formula	space group	case	theory	remark	result
MnTaN	P4/nmm	double counting: following, bands: pbesol, kelvin: 600	PBEsol+DMFT at 600 K	-	smaller of the magnetic-ion shares of the valence and conduction band edge states in DMFT, taken as 0 when no gap exists or a wide band sets it 0.00 %
Hf5Fe2Cu	R-3m	-	the learned potential PET-OMATPES, at its own relaxed structure and not DFT's	-	equilibrium volume predicted by a machine-learned interatomic potential 17.80 Å³ per atom; MLIP formation energy (MLIP-relaxed structures) -0.036 eV per atom; energy relative to competing phases from a machine-learning potential at its own optimized geometries 111 meV per atom
Cu4PtO5	P4_2/m	-	r2SCAN+U+rVV10	-	decomposition energy (negative if stable) 1 meV per atom
Cd2SeI2	P-3m1	-	QSGW	-	calculated band gap 2.47 eV
NaInS2	P-4m2	-	HSE06 hybrid DFT	-	magnetization M 0.00 μ_B/atom
(11-20)-oriented Ta2NbMn3 surface	P-3m1	no spin	r2SCAN meta-GGA	-	surface energy 3.19 J/m²
Bi2SbSe5	P-3m1	-	r2SCAN+rVV10	-	volume 27.9 Å³ per atom
PdHf2O5	P-1	-	r2SCAN meta-GGA	the magnetic order is undecided	largest atomic magnetic moment 0.19 Bohr magnetons; μ_0M_s 0.01 T; magnitude of the spin polarization at the Fermi level 57 %; energetic preference for ferromagnetism over the lowest-lying alternative ordering 0.0 meV per magnetic atom
CrNi2Ir	I4/mmm	-	r2SCAN meta-GGA	the magnetic order is undecided	largest atomic magnetic moment 2.55 Bohr magnetons; μ_0M_s 0.66 T; magnitude of the spin polarization at the Fermi level 16 %; energetic preference for ferromagnetism over the lowest-lying alternative ordering 22 meV per magnetic atom
Mn2AlGe2	P4/nmm	-	r2SCAN meta-GGA	-	enthalpy of formation -0.10 eV per atom
(010)-oriented MnFeF5 surface	P2_1/c	-	r2SCAN+U	perhaps lowered by a distortion	surface energy 0.54 J/m²
CoBeB	Cc	-	r2SCAN meta-GGA	-	G 137 GPa; elastic modulus 346 GPa
HfSn	P213	(100) surface	DFT (PBEsol)	-	vacuum work function 3.91 eV
CrRuO5	C2/c	-	r2SCAN+rVV10	-	largest atomic magnetic moment 0.56 Bohr magnetons; μ_0M_s 0.00 T; magnitude of the spin polarization at the Fermi level 0.00 %; energetic preference for ferromagnetism over the lowest-lying alternative ordering -46 meV per magnetic atom
Ni2SiTe4	C2/m	-	r2SCAN+rVV10	-	magnetization M 0.00 μ_B/atom
(111)-oriented Fe2CoNi surface	Fm-3m	-	r2SCAN meta-GGA	-	vacuum work function 4.21 eV